According to DFT-r2SCAN, Y2ScZnO (yttrium scandium zinc oxide) (space group P4/mmm, no. 123) has a volume of 19 Å³ per atom.
According to DFT-r2SCAN, La2IrPt3Sn4 intermetallic (space group P-4m2, no. 115) has a volume of 22 Å³ per atom.
According to r²SCAN+U, NaNpF4 (sodium neptunium fluoride) (space group I4_1/amd, no. 141) has a volume of 15 Å³ per atom.
At the r²SCAN+U level, Na2Sc2VO6 (sodium scandium vanadium oxide) (space group C2/m, no. 12) shows a volume of 12 Å³ per atom.
At the DFT-r2SCAN level, Er5S7 (erbium sulfide) (space group C2/m, no. 12) shows a volume of 22 Å³ per atom.
According to DFT-r2SCAN, Mg3Ag3Al2 (space group Immm) has a volume of 18 Å³ per atom.
At the r²SCAN+rVV10 level, C10H10B2N4 (space group P2_1/m, no. 11) shows a volume of 10 Å³ per atom.
According to DFT-r2SCAN, Ag3ZnGa3 intermetallic (space group P6_3/m, no. 176) has a volume of 17 Å³ per atom.